rhombohedral YOF, hydrogen substitutional on fluorine
functional: DD-RSH-CAM
remark: a charge may not be stable; the carriers may be the host's own
zero phonon line (hole capture at charge -1): 7.45 eV
relaxation energy (hole capture at charge -1): 1.33 eV
mean phonon energy (hole capture at charge -1): 66 meV
lower bound on the Huang Rhys factor (hole capture at charge -1): 20.2
classical barrier to nonradiative capture (hole capture at charge -1): 7.08 eV
emission peak if radiative (hole capture at charge -1): 6.13 eV

substitutional N on the O site in amorphous Ga-Zn-O (Ga:Zn = 1:5), site: O, original coordination: 2 Ga (1.80, 1.82 Å) + 1 Zn (1.96 Å), Fermi level: CBM, reference states: ½N$_2$ and ½O$_2$
functional: HSE06 (relaxed in HSE06)
remark: a learned potential made the glass; not checked against measurements, and a related check on crystals missed; one site in one model; includes a lasting rearrangement of the glass
formation energy (charge +1): 6.28 eV

rutile TiO$_2$, (001) thin film with 50% of the strain needed to lattice-match IrO$_2$, P42/mnm structure, referred to ideal rutile axes a ≤ b
functional: r²SCAN+rVV10
remark: not checked against measurements
lattice constant a: 4.529 Å
lattice constant b: 4.529 Å
lattice constant c: 2.975 Å
volume per formula unit: 30.51 Å³

amorphous Si$_3$N$_4$ film surface with NH$_2$ and NH site densities of 4.3 and 4.3 nm⁻², respectively, reaction BuCCH → C6H9* + H* (by C-H scission, opening one of the surface's Si-N bonds; BuCCH = 1-hexyne), 1.16 nm² of surface per supercell
functional: r²SCAN+rVV10
remark: one patch of a glass that a learned potential made; the slab has a lower form
Bader charge of the reacting Si atom at the transition state: 3.15 e
Bader charge of the reacting N atom at the transition state: -1.72 e
Bader charge of the reacting C atom at the transition state: -0.09 e
Bader charge of the reacting H atom at the transition state: 0.46 e

gaseous Ga(triaz), triaz: 1,3-diisopropyltriazenido
functional: PBE0-D3(BJ)
shortest Ga-N distance (centre to ligand): 2.150 Å
longest Ga-N distance (centre to ligand): 2.157 Å
intrinsic atomic orbital charge on the central Ga: 0.26 e
Bader charge on the central Ga: 0.66 e

Mo(NH)(OH)Cl$_2$* on the Mo/N-terminated β-Mo$_2$N(001) surface
functional: rev-vdW-DF2
remark: the program warned about an electronic state
N-H bond length within the adsorbate: 1.03 Å
Mo-O bond length within the adsorbate: 2.07 Å
O-H bond length within the adsorbate: 0.98 Å

surface decomposition of CH$_3$F* to CH$_3$* + F* on the Si termination of Mo$_3$Si(110)
functional: harmonic transition-state theory on RPBE//rev-vdW-DF2
remark: a structure isn't fully relaxed; the reactant is unbound in this method, so this means little
log10 of the forward rate constant in s⁻¹ (200 °C): 4.8
log10 of the forward rate constant in s⁻¹ (300 °C): 6.3
log10 of the forward rate constant in s⁻¹ (400 °C): 7.3

interstitial H in a non-crystalline In-Ga-Zn mixed oxide (In:Ga:Zn = 3:2:1 by moles of metal), charge state +1, present as –OH, cation shell of O: Ga (2.04 Å), Zn (2.19 Å), In (2.21 Å), second O neighbor of H at 2.04 Å
functional: r2SCAN
remark: a learned potential made the glass; this method's wavenumbers just missed their lab check
harmonic O-H stretch wavenumber: 3594 cm-1
O-H bond length: 0.974 Å
Bader charge of H: 0.59 e

Ga2O3 in C2/m, β-gallia-type structure, axes b < c < a, β = 104°, in compression along [100], other stresses relaxed
functional: r2SCAN
transverse strain (along [010], at 0.8% compressive strain): 0.2 %
transverse strain (along [010], at 2% compressive strain): 0.6 %
transverse strain (along [010], at 4% compressive strain): 1.1 %
transverse strain (along [010], at 6% compressive strain): 1.4 %
transverse strain (along [010], at 8% compressive strain): 1.5 %
transverse strain (along [010], at 8.8% compressive strain): 1.4 %

the gas-phase dissociation GaH2I → GaH2 + I
functional: r²SCAN-D4//ωB97X-D3(BJ)
remark: not checked against measurements
bond dissociation energy at 0 K: 3.27 eV

monoclinic HfO$_2$, fluorine substitutional on oxygen, O site, CN = 3 (Hf), d$_{avg}$ = 2.08 Å, M = 1 μB (q = 0), 0 μB (q = -1)
functional: HISS
remark: this method missed its lab check
transition level above valence band (0/-1): 6.44 eV
transition level below conduction band (0/-1): 0.14 eV

amorphous In-Zn oxide (In:Zn = 1:3), random atom, defect-free
functional: HSE06 ΔSCF on r²SCAN geometries
remark: not checked against measurements; a learned potential made the glass
core-level In 3d binding-energy shift (relative to its element's mean in the defect-free film, mean over 8 sites): 0.01 eV
core-level In 3d binding-energy shift (relative to its element's mean in the defect-free film, lowest of 8 sites): -0.27 eV
core-level In 3d binding-energy shift (relative to its element's mean in the defect-free film, highest of 8 sites): 0.24 eV
scatter (1σ) of the core-level In 3d binding-energy shift (over 8 sites): 0.18 eV
core-level In 3d binding-energy shift (relative to its element's mean in the defect-free film, mean over the 3 sites where it's bonded to 5 O): -0.04 eV
core-level In 3d binding-energy shift (relative to its element's mean in the defect-free film, mean over the 5 sites where it's bonded to 6 O): 0.04 eV

Al3 Sc1, large single-layer 2D island on the (111) terrace, L12 structure, unreconstructed, Wulff shape at 0 K from the A step (close-packed, with a square microfacet), the B step (close-packed, with a triangular microfacet) and the open step along [11-2]
functional: LDA on rescaled PBEsol geometries
remark: the same calculation in r2SCAN+rVV10 missed its lab check
ratio of the island's greatest width to its least: 1.15
share of the island's perimeter (taken by the A step): 56 %
share of the island's perimeter (taken by the B step): 44 %
share of the island's perimeter (taken by the open step along [11-2]): 0.0 %

NiCl$_2$(10$\bar{1}$4) surface with one added formula unit of NiCl$_2$, reaction Ni* + 2 Cl* + pyridine(g) → NiCl2(py)(g) (py = pyridine) at the added Ni atom (originally bonded to 4 Cl), periodic surface cell, 1.44 nm² in area
functional: RPBE//r²SCAN+rVV10
remark: not checked against measurements; its electronic state is in doubt
overall reaction energy per atom removed: -0.65 eV

Co at the Σ9 (114)[1-10] symmetric tilt grain boundary in bcc W, substituting for W, 2.35 solute atoms per nm²
functional: r²SCAN + Landauer transport
remark: this method missed its lab check on pure metals' clean boundaries; the functionals differ widely on the added resistance; what a magnetic solute adds depends strongly on the functional; the functionals differ on the solute's moment; may not be converged
specific resistance added to the clean boundary's: 0.010 fΩ m²
specific resistance: 1.33 fΩ m²
mean electron reflection probability: 53.7 %
Landauer conductance per area: 0.4033 ×10¹⁵ S/m²

orthorhombic Ni1 Si1 in Pnma, off-stoichiometric, +0.2 at.% Si
functional: RPBE + dilute-defect thermodynamics
remark: the same calculation in r2SCAN missed its lab check on diffusion in compounds; a lower path may exist
effective activation energy at 300 °C of diffusion by the Ni vacancy, formation plus migration (along c): 2.39 eV
effective activation energy at 300 °C of diffusion by the Ni antisite-vacancy pair, formation plus migration (along c): 7.66 eV
effective activation energy at 300 °C of diffusion by the Si antisite-vacancy pair, formation plus migration (along c): 1.99 eV
effective activation energy at 300 °C of diffusion by the divacancy, formation plus migration (along c): 3.09 eV